Calculated properties

LaZrNO2 (space group Pmma) by MACE-MPA-0+D3(BJ) (machine-learned potential) (remark: without LO-TO splitting) -> top optical phonon 897 cm-1
Mg4SSe3 (space group Pm), -3.6% uniaxial strain along [001], other dimensions held by HSE06@PBE -> theoretical smallest direct gap 3.811 eV
CdHgCl2Br2 (space group P2_1/m) by vdW-DF2 -> mean electron mass 0.34 m_e
CsCl-type DyZn by PET-OMat-S (machine-learned potential) (remark: without LO-TO splitting) -> top optical phonon 124 cm-1
CaSrHf2O6 (space group P4/mmm) by PBEsol -> volume 13.5 Å³/atom
CdHgSTe (space group P3m1), uniaxial strain ∥ [0001]: +1%, transverse dimensions constant by PBEsol+D3 -> energy relative to the unstrained cell 0.763 meV/atom, uniaxial stress, positive in tension 0.839 GPa
VReSe4 (space group P-6m2), 1.5 GPa by rev-vdW-DF2 -> change in volume -3.830 %
CoAgCu2 (space group Pmm2), uniaxial strain ∥ [001]: +0.8% by PBEsol -> volume 12.6 Å³/atom
PdNi2 (space group C2/c), +0.8% biaxial strain in the (010) plane by PBEsol -> volume 12.0 Å³/atom
PtCuAl2 (space group P4mm) by PET-OMat-S (machine-learned potential) -> bulk modulus 126 GPa
InB3N3As (space group P3m1) by PBEsol -> density 4.566 g/cm³, mean distance to the nearest neighbour 1.660 Å, lattice constant a 2.707 Å, lattice constant c 15.14 Å, mean distance from the B site to its first shell of neighbours 1.675 Å
MgZn2O3 (space group Cm), (001)-plane biaxial strain: +2% by PBE -> mean electron mass 0.21 m_e
CoPt2Ni (space group Cm) by optB88-vdW -> theoretical band gap 0.00 eV
B2 IrAl (space group Pm-3m) by rSCAN -> mean Fermi velocity 5.026 10⁵ m/s
Li2NbBiO6 (space group R3), R3 order with 54% unlike pairs by PBE -> volume 12.4 Å³/atom
CdZnTe2 (space group P3m1), 6 GPa by PBE+D3+SOC -> mean electron mass 0.11 m_e
GaAlSb2 (space group Pmn2_1) by B3LYP+D3(BJ)-ATM -> theoretical band gap 1.37 eV
In4Se3S (space group P3m1) by PBE+D3(BJ) -> lowest optical phonon at the zone centre (negative if imaginary) 15.46 cm⁻¹
MoRe3 (space group P6_3/mmc) by LDA -> density of states within about 0.2 eV of the Fermi level 1.047 states/eV per atom
cesium hexafluoroniobate(V) (space group R-3), uniaxial strain ∥ [0001]: -1.5%, transverse dimensions constant by HSE06@PBE -> theoretical band gap 8.26 eV
PbGe5 (space group I-4m2) by LDA -> bulk modulus 61 GPa
Li2CuTeS3I (space group Cm) by GLLB-SC -> mean electron mass 0.40 m_e
CeCu2SiGe (space group I4mm), (100)-plane biaxial strain: +1.6% by PET-OMat-S (machine-learned potential) -> energy relative to the unstrained cell 5.470 meV/atom, mean in-plane stress, positive in tension 3.130 GPa
GaAlN2 (space group P4/mmm), -2% uniaxial strain along [001] by PBE -> mean transverse strain 0.669 %
PbSnBi2 (space group P3m1), (0001)-plane biaxial strain: +0.75% by PBE -> strain normal to the (0001) plane -0.509 %
Ni2AuPb (space group Fm-3m), in the unit cell of Ni2AuSn by PBEsol -> density of states within about 0.2 eV of the Fermi level 0.540 states/eV per atom, mean Fermi velocity 6.458 10⁵ m/s, largest spin moment on one atom 0.000 μB
lanthanum lutetium oxide (space group I4/mcm) by SevenNet-0 (machine-learned potential) -> volume 14.6 Å³/atom
PbCdSSe (space group R3m), uniaxial strain ∥ [0001]: +2% by PBE -> volume 25.3 Å³/atom
SnAlAsSe (space group P4/mmm) by PBEsol -> density of states within about 0.2 eV of the Fermi level 0.260 states/eV per atom, mean Fermi velocity 9.323 10⁵ m/s
InGaPAs (space group P-4m2), (001)-plane biaxial strain: +0.75% by LDA -> mean electron mass 0.03 m_e
Cd2TeSe (space group P-4m2), (110) in-plane biaxial strain of -3.6%, no out-of-plane cell relaxation by r2SCAN -> mean electron mass 0.10 m_e
TaCoSi (space group Pnma) by PBE -> energy of formation -0.72 eV/atom